A substitutional Pt impurity at the Au site in ZrAuAl2 (P4/mmm, No. 123) (1 in 8) was studied in r²SCAN, where its lattice parameter a equals 4.166 Å, its c equals 3.985 Å, its mean distance between the dopant and its 12 nearest neighbours equals 2.866 Å and its relative variation of the volume per atom equals -0.559 %.
Sc substituting for Ca (8-fold site) in Ca4NiO6 (R-3c) (6.25% Sc) was studied in HLE17, where its total spin magnetic moment of the cell equals 1 Bohr magnetons and its largest atomic spin magnetic moment equals 0.486 Bohr magnetons.
Within HSE06, a (11-20) slab of SrLaPt2As2 (P-3m1, No. 164) (8.6 Å film) is found to have a calculated band-gap energy of 0.00 eV.
Within vdW-DF3-opt2, a substitutional Sb impurity at the Sn site in Nb6IrSn (Pm-3, No. 200) (1 in 4) is found to have a density of electronic states g(E) within roughly 0.4 eV on either side of the Fermi level of 1.086 states/eV per atom.
Within r²SCAN, CaLu2O4 (Cmcm, No. 63) is found to have a lattice parameter a of 3.232 Å, a lattice constant b of 10.74 Å and a c of 10.74 Å.
Within HISS, a (110) slab of Mg4GaSn5 (P4/mmm, No. 123) (9.4 Å film) is found to have a calculated band-gap energy of 0.00 eV.
Within HSE06, the (001) surface of HfCoGe (Pnma) (10.7 Å film) is found to have a calculated band-gap energy of 0.00 eV.
Within optB88-vdW, a neutral Ca vacancy in Ca2Pt3Zn (R-3m) (24-atom cell) is found to have a density of electronic states g(E) within roughly 0.4 eV on either side of the Fermi level of 0.406 states/eV per atom.
Within r²SCAN+D3(BJ), Mo2WVSe5Te3 (Pm, No. 6) is found to have a mean atomic volume of 22.3 A^3/atom.
Within r²SCAN, KNaCd2Sb2 (P-3m1, No. 164) is found to have a mean atomic volume of 30.3 A^3/atom.
Within LDA, WMn2Al (Fm-3m, No. 225) is found to have a calculated band-gap energy of 0.00 eV.
Within LDA, a neutral N monovacancy (site 4 of 4) in Al2B5N7 (Cm, No. 8) (42-atom cell, from the pure elements) (remark: doubtful: it includes the strain energy of another functional's geometry) is found to have an E_form of 8.19 eV.
HfAuAl (F-43m, No. 216) was studied in AM05, where its calculated width of the largest electronic gap close to E_F equals 0.624 eV and its calculated HOMO-LUMO energy gap ΔE_HL equals 0.624 eV.
Within PBEsol, a substitutional Lu impurity at the Y site in Y2CoIn8 (Cmmm, No. 65) (1 in 6) is found to have a substitutional energy of 0.45 eV.
Within r²SCAN+SOC, a substitutional Cl impurity at the S site in PtPS (P213, No. 198) (1 in 16) (remark: doubtful: it includes the strain energy of another functional's geometry) is found to have a substitutional energy of 0.99 eV.
A (010) slab of LaHS2 (P21/m, No. 11) (13.2 Å film) was studied in optB88-vdW, where its electron affinity (EA) equals 3.03 eV.
Within PBEsol, a (110) slab of Mg13Mn (C2/m, No. 12) (14.2 Å film) (remark: not the ground state) is found to have a surface energy of 0.74 J m⁻².
Within optB86b-vdW, a substitutional In impurity at the Cd site in Cu2CdSnTe4 (I-42m, No. 121) (1 in 4) (remark: doubtful: it includes the strain energy of another functional's geometry) is found to have a substitutional energy of 0.35 eV.
The (110) surface of V4MnAl (P4/mmm) (8.4 Å film) was studied in r²SCAN+rVV10, where its density of electronic states g(E) within roughly 0.2 eV on either side of the Fermi level equals 0.995 states/eV per atom.
Nb substituting for Ta (site 3 of 4) in Ta4V2C3 (P3m1) (1 in 16) was studied in r²SCAN, where its density of electronic states g(E) within roughly 0.4 eV on either side of the Fermi level equals 0.368 states/eV per atom.
A (100) slab of BaNi2SnSb (P4/nmm, No. 129) (9.0 Å film) was studied in HSE06 (remark: doubtful), where its density of electronic states g(E) within roughly 0.2 eV on either side of the Fermi level equals 0.599 states/eV per atom.
Within r²SCAN, a substitutional Cd impurity at the Pd site (12-fold site) in LaPd8Cu4 (C2/m, No. 12) (1 in 16) is found to have a density of electronic states g(E) within roughly 0.4 eV on either side of the Fermi level of 0.444 states/eV per atom.
VW2Ge3Si3 (I4mm, No. 107) was studied in WC (remark: doubtful: it includes the strain energy of another functional's geometry), where its formation energy equals -0.22 eV per atom.
PtPdNi2 (R-3m, No. 166) was studied in r²SCAN (remark: without LO-TO splitting), where its ω_max(Γ) equals 236 cm-1.